DFT results

transition-state theory with Eckart tunneling on PBE0-D3(BJ)//ωB97X-D3(BJ) predicts that the gas-phase reaction TiCl4 + cyclo[CH2SiH2CH2SiH2] → Ti(CH2SiH2CH2SiH2Cl)Cl3 (second reactant: a molecular model of a carbosilane ring of two Si; surface modeled: a low-k organosilicate) (remark: not checked against measurements; another of the model's groups binds in the highest saddle, which may lie too low) has a log₁₀[k∞(100 °C)/(cm³ molec⁻¹ s⁻¹)] of -31.5, a log₁₀[k∞(200 °C)/(cm³ molec⁻¹ s⁻¹)] of -28.0, a log₁₀[k∞(300 °C)/(cm³ molec⁻¹ s⁻¹)] of -25.7 and a log₁₀[k∞(400 °C)/(cm³ molec⁻¹ s⁻¹)] of -24.0.
PBE0-D3(BJ) gives the gas-phase reaction SiH3(NSi2H6) → SiH2 + disilazane (NSi2H6: disilylamido) (remark: not checked against measurements; the saddle lies below the separated products) a ΔH‡_298K for a single step of 281.0 kJ/mol and a one-step activation entropy at 298 K and 1 bar of 2 J/(mol K).
transition-state theory on optB88-vdW//r²SCAN+rVV10 gives SiH4 adsorbed on amorphous Si₂N₂O functionalized with NH₂ at 1.7/nm², OH at 3.4/nm² and NH at 3.4/nm² (1.18 nm² surface unit cell) (remark: not checked against measurements; one patch of a glass that a learned potential made; the slab has a lower form) an Arrhenius activation energy of molecular desorption at 250 °C of 0.23 eV, a log10 of the rate coefficient for molecular desorption in s⁻¹ at 150 °C of 11.6, a log10 of the rate coefficient for molecular desorption in s⁻¹ at 250 °C of 12.1, a log10 of the rate coefficient for molecular desorption in s⁻¹ at 350 °C of 12.4 and a log10 of the rate coefficient for molecular desorption in s⁻¹ at 450 °C of 12.7.
ωB97X-D3(BJ) gives the post-reactive complex in the gas-phase reaction of RhCl(CO)₂ with HI to give RhI(CO)₂ and HCl (calculated as a singlet) an entropy relative to the separated reactants at 298 K and 1 bar of -143.8 J/(mol K) and a Hirshfeld group charge Q of the atoms originating from the first reactant of 0.14 e.
r²SCAN ΔSCF predicts that a random atom in amorphous In-Ga mixed oxide with a molar In-to-Ga ratio of 1:5 (undefected) (remark: not checked against measurements; a learned potential made the glass) has an average Ga 2p binding energy shift of 4 sites with respect to the Ga average in the defect-free film of -0.03 eV, a XPS binding-energy shift of Ga 2p from the gallium average in the defect-free film (lowest value among 4 sites) of -0.51 eV, a Ga 2p binding energy minus its mean over Ga atoms in the defect-free film, highest of 4 sites of 0.30 eV, a Ga 2p ΔBE spread (1σ over 4 sites) of 0.35 eV, an average In 3d binding energy shift of 4 sites with respect to the In average in the defect-free film of 0.09 eV and a XPS binding-energy shift of In 3d from the indium average in the defect-free film (lowest value among 4 sites) of -0.38 eV.
scalar-relativistic Hartree-Fock predicts that the Ti–Hg pair (neutral atoms, isolated) (lowest electronic state found, relative to the separated-atom limit) (remark: not checked against measurements) has an interatomic potential at 1.3 Å of 53.05 eV, an interatomic potential at 1.4 Å of 37.32 eV, an interatomic potential at 1.5 Å of 26.56 eV, an interatomic potential at 1.6 Å of 19.11 eV, an interatomic potential at 1.8 Å of 9.874 eV and an interatomic potential at 2 Å of 5.216 eV.
ωB97M-V//ωB97X-D3(BJ) predicts that the homogeneous gas reaction in which TiF₄ and SiH₂Cl₂ swap ligands to yield TiHF₃ and SiHCl₂F (remark: not checked against measurements) has a Δ‡H at 298 K (singlet PES, referenced to separated reactants) of 92.1 kJ/mol.
HSE06 (partly with r²SCAN force constants) + T-matrix and Boltzmann transport gives P at an interstitial site in c-boron arsenide (charge state -1, free-carrier scattering neglected, defect concentration 1 × 10²⁰ cm⁻³) (remark: the same calculation in r2SCAN missed its lab check on dopants that give free carriers; from a small supercell, whose images affect the defect strongly) a mean phonon-defect scattering rate at 1.5 THz (force-constant perturbation only) of 0.30 ns⁻¹, a mean phonon-defect scattering rate at 2 THz (force-constant perturbation only) of 1.1 ns⁻¹, a mean phonon-defect scattering rate at 3 THz (force-constant perturbation only) of 13 ns⁻¹, a mean phonon-defect scattering rate at 4 THz (force-constant perturbation only) of 88 ns⁻¹, a mean phonon-defect scattering rate at 6 THz (force-constant perturbation only) of 73 ns⁻¹ and a mean phonon-defect scattering rate at 8 THz (force-constant perturbation only) of 75 ns⁻¹.
transition-state theory on rev-vdW-DF2//r²SCAN+rVV10 predicts that (dimethylamino)trimethylsilane adsorbed on β-Si₃N₄(0001) slab carrying 6.0 OH and 6.0 NH surface groups per nm² (1.50 nm² surface unit cell, gas-phase pressure of 10 Pa) (remark: not checked against measurements; the slab has a lower form) has a log10 of the fractional coverage of physisorbed or chemisorbed intact molecules in equilibrium with the gas at 250 °C, not counting reactions of -5.3.
r²SCAN+rVV10 gives antipolar orthorhombic (Pbca) HfO₂ doped with 6.25 cat.% Al, charge-compensated by oxygen vacancies on 1.56% of the O sites (film constrained in plane to the (111) net of the polar phase, biaxially strained by -2%, own lowest-energy orientation, alloy modeled by one Hf₃₀Al₂O₆₃ SQS) an effective coordination number of Al of 5.8, a mean interatomic distance from Al to its bonded neighbors of 1.954 Å, an effective coordination number of Hf of 6.7, a mean interatomic distance from Hf to its bonded neighbors of 2.113 Å, an effective coordination number of O of 3.4 and a mean interatomic distance from O to its bonded neighbors of 2.100 Å.
LAK on r²SCAN geometries predicts that an O atom (bonded to 3 In and 1 Ga; 2.98 Å from the defect) at interstitial H (charge -1; as H on metal; nearest metals Ga at 1.7 Å, In at 1.9 Å, Zn at 2.2 Å, Ga at 3.0 Å and In at 3.4 Å) in amorphous phase of In-Ga-Zn-O with 3:1:2 cation stoichiometry (remark: such values missed their lab check; a learned potential made the glass; the structure isn't a minimum in HSE06; usually not the lowest form at this charge) has a ¹⁷O quadrupolar coupling constant C_Q of 2.71 MHz.
rev-vdW-DF2 predicts that CH3CH(CH3)NH2 adsorbed on Si-terminated CoSi2(111) has a ΔZPE of adsorption of 0.07 eV, a net charge of the adsorbed species by Bader analysis of -0.01 e, an adsorption-induced work function change at a coverage of one adsorbate per 1.12 nm² of -1.23 eV and an upper end of the adsorbate's harmonic vibrational spectrum of 3354 cm⁻¹.